First-principles data

Ta₂N (ditantalum nitride) [P-31m], (0001) biaxial strain, ε = +0.75% / PBEsol / density of states N(E) averaged over approximately E_F ± 0.2 eV: 0.352 states/eV per atom / total energy per atom referenced to zero strain: 2.025 meV/atom / mean in-plane normal stress in the tension-positive convention: 3.652 GPa
TaPt₂S₃Se₃ [P3m1] / optB88-vdW / density of states N(E) averaged over approximately E_F ± 0.2 eV: 0.262 states/eV per atom
Ag₅Pd₃Al [Imm2] / optB88-vdW / density of states N(E) averaged over approximately E_F ± 0.2 eV: 0.280 states/eV per atom
W3Mo2Ru3 [Pm], at 10 GPa / LDA / density of states N(E) averaged over approximately E_F ± 0.2 eV: 0.981 states/eV per atom
Ir₂Te [P6₃/mmc], lattice fixed to that of Pt₂Te / LDA / density of states N(E) averaged over approximately E_F ± 0.2 eV: 1.359 states/eV per atom
AuBi [P2₁/m] / WC / density of states N(E) averaged over approximately E_F ± 0.2 eV: 0.386 states/eV per atom / avg. Fermi velocity v_F: 10.08 10⁵ m/s
CGeSi₃ [C2/m], at 4 GPa / BLYP / density of states N(E) averaged over approximately E_F ± 0.2 eV: 0.111 states/eV per atom
GaSnBi [I4mm] / rev-vdW-DF2 / density of states N(E) averaged over approximately E_F ± 0.2 eV: 0.515 states/eV per atom / avg. Fermi velocity v_F: 10.64 10⁵ m/s
Pd₃Zn₂In [P4/mmm], -3.6% strain along the [100] axis, no transverse cell relaxation / PBEsol / density of states N(E) averaged over approximately E_F ± 0.2 eV: 0.327 states/eV per atom / total energy per atom referenced to zero strain: 10.60 meV/atom / uniaxial stress (tension positive): -6.972 GPa
Ba₅LiZn₄ [P4/mmm] / r²SCAN / density of states N(E) averaged over approximately E_F ± 0.2 eV: 0.879 states/eV per atom / VRH shear modulus G: 12.27 GPa / E_Hill: 30.09 GPa / elastic stiffness coefficient c11: 34.38 GPa / elastic stiffness coefficient c12: 11.90 GPa / elastic stiffness coefficient c13: 12.05 GPa
ScNb₄ [C2/m] / GAM / density of states N(E) averaged over approximately E_F ± 0.2 eV: 1.415 states/eV per atom
Ti₂NbB₄ [Immm] / r²SCAN / density of states N(E) averaged over approximately E_F ± 0.2 eV: 0.283 states/eV per atom